The Ga_C defect in diamond (C) was studied in the study of a defect (r²SCAN, against HSE06's band edges), where its E_f(defect) at EF = (EV + EC)/2 for the most favorable chemical potentials equals 7.34 eV.